Computed values

We ran MACE-MPA-0+D3(BJ) (machine-learned potential) on SnHf2GeO8 in I-4m2 and found that its compression modulus is 200 GPa.
When FeSc2Mg3 in P4/mmm is calculated with HSE06, the compression modulus is 56 GPa.
We ran PBEsol on Cu2AlBSe4 in I-4 and found that its compression modulus is 86 GPa.
We ran MACE-MPA-0 (machine-learned potential) on ZnCdMg2Se4 in Cm and found that its compression modulus is 46 GPa.